Computed values

At the RPBE ΔSCF on r²SCAN+rVV10 geometries level, a surface Mo atom (bonded to 2 O and 10 Mo, and to N of the adsorbate; 1.0 Å below the adsorbate-free surface's top heavy atom) beside intact adsorbed SiMe2(NMe2)2 on half-monolayer (2×1) phase of O in triply coordinated sites on Mo(110) (surface concentration Γ = 0.89 nm⁻²) (remark: its lab check passed, but had no case like this) shows a Mo 3d5/2 BE (vs. EF, one-point calibration to experiment) of 228.32 eV and a ΔBE(Mo 3d5/2) vs. the substrate peak of 0.42 eV.
According to LAK ΔSCF on r²SCAN geometries, a Mo atom (bonded to 1 O at 2.14 Å, 8 Mo at 2.64 to 3.17 Å and 1 Nb at 3.13 Å; bonded to the added Nb; in the electrode's outer plane) at Nb on Al's site (2.1 Å into the amorphous Al2O3 from the electrode's outer plane) in a stack of Mo(110)/amorphous Al2O3/Mo(110) with an excess of 6.2 O atoms nm⁻² (remark: atoms' shifts narrowly missed their lab check; one small model of the interface; the stack has a lower, rebuilt form) has a Mo 3d5/2 BE (vs. EF, calibrated to one measured line) of 228.13 eV and a Mo 3d core-level shift relative to the mean binding energy inside the defect-free electrode of 0.01 eV.